Crystal  Space group  System  Method  Result
β-NaS  P63/mmc  +3% biaxial strain in the (0001) plane  DFT-PBEsol  strain energy per atom 8.425 meV per atom; mean in-plane normal stress in the tension-positive convention 1.966 GPa
PbSnSTe  R3m  +2.4% biaxial strain in the (11-20) plane  DFT-PBE  lattice parameter a 4.442 Å; unit cell dimension c 22.09 Å; crystallographic density Dx 6.541 g/cm3; average nearest-neighbour interatomic distance 2.970 Å; shortest S–neighbor distance in the first coordination shell 2.890 Å; longest S–neighbour distance in the first coordination sphere 3.292 Å